Crystal & Space group & System & Functional & Remark & Result \\
\hline
TaOCl2Br & C2/m & Se substituting for Cl (2-fold site), 1 in 12 & r2SCAN+D3(BJ) & - & substitution energy 2.5 eV \\
Mn3AuN & Pm-3m & neutral N vacancy, 35-atom cell, from the pure elements & DFT (PBEsol) & not the ground state & formation energy 2.8 eV \\
MgCdZn4O6 & P3 & - & r2SCAN+D4 & - & theoretical widest gap near the Fermi level 1.391 eV; theoretical gap between filled and empty levels 1.391 eV \\
Ti$_{5}$MnIr$_{6}$ & #71 & vanadium dopant on a Ti site (next to 8 Ir), on 1 of 10 sublattice sites & DFT (r2SCAN) & doubtful & substitution energy 1.0 eV \\
K$_{2}$HSBr(010) & #11 & film 14.4 angstroms in thickness & PBEsol+D3(BJ) & - & theoretical smallest direct gap 2.997 eV \\
Ti$_{4}$VC$_{2}$N$_{3}$ & #160 & As$_{\mathrm{N}}$ (site 3 of 3), on 1 of 12 sublattice sites & hybrid DFT (HSE06) & doubtful: it includes the strain energy of another functional's geometry & substitution energy 3.9 eV \\
Ti$_{2}$VMo$_{2}$ & #166 & - & PBEsol+DMFT & - & largest lasting moment of a d shell in the paramagnet 0.248 μB; largest instantaneous moment of a d shell 1.909 μB; mass enhancement of the quasiparticles 1.196 \\
CaVCrB6 & Imm2 & - & DFT (r2SCAN) & - & density of states within about 0.4 eV of the Fermi level 0.363 states/eV per atom; shear modulus (Hill average) 172.6 GPa; Young's modulus (Hill average) 408.0 GPa; energy of mixing from CaCr2B6 and CaV2B6 in the Immm structure 3.060 meV/atom; Poisson's ratio (Hill average) 0.182; longitudinal speed of sound in a polycrystal 10.42 km/s \\
Mg$_{2}$YPd$_{3}$ & #123 & La$_{\mathrm{Y}}$, on 1 of 4 sublattice sites & hybrid DFT (HSE06) & - & substitution energy 0.6 eV \\
K$_{2}$PdF$_{4}$ (potassium tetrafluoropalladate(II)) & #12 & (110) surface plane, film 10.0 angstroms in thickness & DFT (r2SCAN) & - & electron affinity 2.5 eV \\
Y$_{4}$SbBi$_{3}$ & #13 & - & hybrid DFT (HSE06) & - & shear modulus (Hill average) 36.33 GPa; Young's modulus (Hill average) 90.60 GPa; Poisson's ratio (Hill average) 0.247 \\
Sr$_{4}$Mg$_{5}$La(110) & #123 & film 11.5 angstroms in thickness & DFT (PBEsol) & - & density of states within about 0.2 eV of the Fermi level 1.115 states/eV per atom \\
Be$_{2}$SnGeP$_{4}$(100) & #82 & film 13.2 angstroms in thickness & DFT (LDA) & doubtful: the cells may differ in a second way, such as a distortion that only some of them made, so their differences needn't come from the stated change & electron affinity 5.1 eV \\
Hf$_{2}$Rh$_{2}$In & #127 & - & DFT (PBEsol) & doubtful & density of states within about 0.2 eV of the Fermi level 0.591 states/eV per atom \\
PtBiS & #198 & - & r2SCAN+SOC & - & density of states within about 0.4 eV of the Fermi level 0.438 states/eV per atom \\
6R-tantalum diselenide & - & Mg$_{\mathrm{Ta}}$ (site 1 of 2), on 1 of 8 sublattice sites & MACE-MPA-0 (machine-learned potential) & doubtful: it includes the strain energy of another functional's geometry & substitution energy 0.6 eV \\